* chalcopyrite CdSiSb₂, Siᵢ, growth conditions giving the lowest defect formation energy: r2SCAN+rVV10 with HSE06 band edges formation energy E_f of the defect with charge +3 for a Fermi level at the top of the valence band 3.17 eV, formation energy E_f of the defect with charge +2 for a Fermi level at the top of the valence band 2.33 eV, formation energy E_f of the defect with charge +1 for a Fermi level at the top of the valence band 2.69 eV, formation energy E_f of the defect with charge 0 for a Fermi level at the top of the valence band 2.77 eV, formation energy E_f of the defect with charge -1 for a Fermi level at the top of the valence band 3.51 eV, formation energy E_f of the defect with charge -2 for a Fermi level at the top of the valence band 4.25 eV
* Ca6Bi2AsP (P21/c), Li on Ca's site, site 4e at 0.14 0.04 0.25: r2SCAN+rVV10 with HSE06 band edges (remark: further charges may be stable) number of unpaired spins in charge state 0 1, number of unpaired spins in charge state -1 0.00
* zirconium(IV) oxide (ZrO₂), diffusion of interstitial Ni, monoclinic, q = +2: RPA+ on HSE06's orbitals (remark: At the highest saddle the closed shell isn't the lowest electronic state; If the spin changes on the way, to 2 unpaired electrons, the barrier in r2SCAN could be as low as 3.06 eV; If the spin changes on the way, to 2 unpaired electrons, the barrier in HSE06 could be as low as 2.79 eV; this method missed its lab check) migration barrier in the (1 0 0) plane 3.80 eV
* hexagonal InGaO₃, Ga_{In}, growth conditions giving the lowest defect formation energy: r2SCAN with HSE06 band edges formation energy E_f of the defect with charge 0 for a Fermi level at the top of the valence band 0.34 eV
* dipotassium hexachlororuthenate (K₂RuCl₆) (C2/m, No. 12), (11-1) surface, KCl₂ termination above Cl, from the bulk band edges: r2SCAN+rVV10 VBM depth below vacuum 5.92 eV
* K₃Cd₂SbO₆ (C2/m, No. 12), N_{O}, 4i site at (0.27, 0, 0.69): DD-RSH-CAM transition level ε(+/0) measured from the VBM 2.24 eV, transition level ε(+/0) measured down from the CBM 2.66 eV, transition level ε(0/-) measured from the VBM 3.35 eV, transition level ε(0/-) measured down from the CBM 1.56 eV
* yttrium palladium silicide Y₂Pd₅Si₂ (P4/mmm, No. 123), (101) surface, YPd termination above Pd: r²SCAN WF 3.40 eV
* BaPtGa intermetallic (P2₁3, No. 198), (111) surface, 3 Ba termination above 3 Pt: r²SCAN WF 2.17 eV
* mercury tin sulfide Hg₂Sn₃S₈ (C2/m, No. 12): r2SCAN+rVV10 energy per unit area required to peel a layer from the bulk 22.7 meV/Å², energy per atom required to isolate a layer from the bulk 86 meV per atom, single-layer ionization energy (IE) 6.36 eV
* MgHfN2 (I41/amd), interstitial H: r2SCAN with HSE06 band edges transition level ε(+/0) measured from the VBM 1.78 eV, transition level ε(+/0) measured down from the CBM 0.00 eV
* NH4ScAs2O7 (P21/c), Mg on Sc's site, in equilibrium with the phases into which the crystal would decompose: r2SCAN with HSE06 band edges (remark: further charges may be stable; The perfect crystal gains by a distortion that a defect or a carrier set off in another calculation, so it is probably unstable at 0 K, and these numbers are for the undistorted form) formation energy E_f of the defect with charge +1 for a Fermi level at the top of the valence band 2.58 eV, formation energy E_f of the defect with charge 0 for a Fermi level at the top of the valence band 2.39 eV, formation energy E_f of the defect with charge -1 for a Fermi level at the top of the valence band 4.11 eV
* SrMg₅Ga₂ intermetallic (Immm, No. 71), (100) surface, SrMg₅Ga₂ termination above SrMg₅Ga₂: r²SCAN direction-averaged surface stress (tensile positive) -0.3 N/m
* ZnGaON (Pca2₁, No. 29), V_{O}, in equilibrium with the host's decomposition products: r2SCAN with HSE06 band edges (remark: further charges may be stable) formation energy E_f of the defect with charge +2 for a Fermi level at the top of the valence band -1.21 eV, formation energy E_f of the defect with charge +1 for a Fermi level at the top of the valence band 0.14 eV, formation energy E_f of the defect with charge 0 for a Fermi level at the top of the valence band 1.21 eV
* trilithium niobate (Li₃NbO₄) (P2/c, No. 13), Oᵢ: r2SCAN with HSE06 band edges 300 K emission peak width (FWHM) for capture of a VBM hole by the -2 charge state 0.79 eV
* Co₆Si₂B (P-62m, No. 189), (10-10) surface, Co termination above Si: r²SCAN E_surf 2.16 J/m²
* stillwellite-type barium borophosphate, (11-20) surface, 2 O termination above BaP, 2 O and 2 B, from the bulk band edges: HSE E_vac − E_CBM 0.33 eV